Compound & System & Theory & Result \\
\hline
ligand-transfer intermediate in the gas-phase reaction Ti(CH$_{3}$)Cl$_{3}$ + Zn(C$_{2}$H$_{5}$)$_{2}$ → Ti(C$_{2}$H$_{5}$)Cl$_{3}$ + Zn(C$_{2}$H$_{5}$)(CH$_{3}$) & singlet, whose only reacting bonds are the old Ti-C and the new Ti-C, off the path & ωB97X-D3(BJ) & r_Ti–C (bond cleaved in the reaction) 2.04 Å; Mayer bond order (MBO) of the Ti–C bond cleaved during the reaction 1.20; r_Zn–C (bond cleaved in the reaction) 4.55 Å; Mayer bond order (MBO) of the Zn–C bond cleaved during the reaction 0.00; Ti-C bond distance (bond that forms during the reaction) 2.04 Å; Ti–C Mayer BO (bond made in the reaction) 1.13 \\
homogeneous gas reaction in which Ti(CH$_{3}$)$_{2}$I$_{2}$ and Al(CH$_{3}$)$_{3}$ swap ligands to yield Ti(CH$_{3}$)$_{3}$I and Al(CH$_{3}$)$_{2}$I & - & ωB97X-D3(BJ) & r_Ti–C (new bond in product 1) 2.04 Å; Mayer bond order (MBO) of the newly formed Ti–C bond in the first product 1.15; partial atomic charge (Hirshfeld) on Ti in product 1 0.47 e; newly formed Al–I bond distance in product 2 2.47 Å; Al-I Mayer BO (bond formed, product 2) 1.13; q$_{Hirshfeld}$(Al) in product 2 0.53 e \\
gas-phase protolysis Ti(N(CH3)2)3Cp + HCOOH → Ti(N(CH3)2)3(HCOO) + CpH & - & ωB97X-D3(BJ) & reacting Ti-C bond length in reactant 1 2.39 Å; Mayer bond order of the reacting Ti-C bond in the first reactant 1.74; Hirshfeld charge of Ti in the first reactant 0.44 e; second reactant's reacting H–O bond length 0.97 Å; Mayer bond order in reactant 2 of the H–O bond involved in the reaction 0.95 \\